Calculated properties

formula & symmetry & case & theory & band gap calculated using HSE06 with 15% Hartree–Fock exchange [eV] \\
\hline
Ca₂As & I4/mmm, tetragonal & share: 15 & HSE06 with 15% exact exchange & 0.19 \\
NiFeO(PO₄) & C2/c, monoclinic & share: 15 & HSE06 with 15% exact exchange & 1.98 \\